Formula, Symmetry, Theory, Remark, Result
Cu2MoO4(SeO3), "P21/c, #14", r2SCAN+rVV10, -, "pressure coefficient of the band gap dE_g/dP -31.0 meV/GPa; computed dE_g/d ln V 1.68 eV; computed derivative of the smallest direct gap with respect to ln V 1.56 eV; volume dependence of the magnetic moment, ∂ln m/∂ln V 0.05; bulk modulus of elasticity 54.1 GPa"
Sr6Bi2Al12O27, R3, DFT (r2SCAN), -, pressure coefficient of the band gap dE_g/dP 20.3 meV/GPa; computed dE_g/d ln V -1.82 eV; computed derivative of the smallest direct gap with respect to ln V -1.75 eV; bulk modulus of elasticity 89.8 GPa
CdZnTeSe, R3m, r2SCAN+rVV10, -, pressure coefficient of the band gap dE_g/dP 56.5 meV/GPa; computed dE_g/d ln V -3.00 eV; computed derivative of the smallest direct gap with respect to ln V -3.00 eV; bulk modulus of elasticity 53.0 GPa
cesium copper tribromide, "C2221, #20", r2SCAN+rVV10, -, "pressure coefficient of the band gap dE_g/dP -143 meV/GPa; computed dE_g/d ln V 2.55 eV; computed derivative of the smallest direct gap with respect to ln V 2.19 eV; volume dependence of the magnetic moment, ∂ln m/∂ln V 0.34; bulk modulus of elasticity 17.9 GPa"
NaCuZr2F11, "P-1, #2", DFT (r2SCAN), -, "pressure coefficient of the band gap dE_g/dP -38.6 meV/GPa; computed dE_g/d ln V 1.34 eV; volume dependence of the magnetic moment, ∂ln m/∂ln V -0.02; bulk modulus of elasticity 34.8 GPa"
C12H10Br2N2, "P21/c, #14", r2SCAN+rVV10, -, pressure coefficient of the band gap dE_g/dP -133 meV/GPa; computed dE_g/d ln V 1.65 eV; computed derivative of the smallest direct gap with respect to ln V 1.65 eV; bulk modulus of elasticity 12.4 GPa
Sr6Sn2N, "P-3m1, #164", DFT (r2SCAN), -, "pressure coefficient of the band gap dE_g/dP 43.2 meV/GPa; computed dE_g/d ln V -1.33 eV; computed derivative of the smallest direct gap with respect to ln V 0.52 eV; volume dependence of the magnetic moment, ∂ln m/∂ln V 0.06; bulk modulus of elasticity 30.8 GPa"
BaTm2O4, "Pnma, #62", DFT (r2SCAN), 4f levels left out, pressure coefficient of the band gap dE_g/dP 3.5 meV/GPa; computed dE_g/d ln V -0.48 eV; computed derivative of the smallest direct gap with respect to ln V -0.48 eV; bulk modulus of elasticity 135 GPa